unsupported (110) nanosheet comprising 6 cationic layers of t-ZrO2 (P42/nmc), 2 adsorbed HCl per face per 26 Å² surface unit cell, indices based on a 3.6 × 3.6 × 5.2 Å unit cell
functional: HSE06 on r2SCAN+rVV10 geometries
remark: not checked against measurements; the bare film is only metastable; it may have no barrier to the lower form; only metastable
reaction energy per HCl taken up by the bare film (negative if exothermic): -1.397 eV

polar o-phase (Pca21) HfO2 (011) film with 12 layers of metal ions and vacuum on both sides, polar c axis, 1 O²⁻ moved from the negative face to the positive face per 1×2 surface supercell of 74 Å²
functional: r2SCAN on r2SCAN+rVV10 geometries
remark: not checked against measurements; the bare film is only metastable
reaction energy per pair of charges placed on the surfaces, relative to the clean slab (negative if favourable): -2.831 eV

unsupported (101) nanosheet comprising 3 cationic layers of t-Hf0.5Zr0.5O2 (P42/nmc), indices based on a 3.6 × 3.6 × 5.2 Å unit cell, alternating Hf/Zr layers, 4 substitution(s) of 2 F for one O per 45 Å² on each side
functional: r2SCAN+rVV10
remark: not checked against measurements; the bare film is only metastable; it may have no barrier to the lower form; only metastable
formation energy of the F-substituted slab from the clean slab and HF with loss of H2O, per O replaced by 2 F (negative if favourable): -1.547 eV
shift in bulk-based ionization potential from the bare-slab value (averaged over both surfaces): 2.78 eV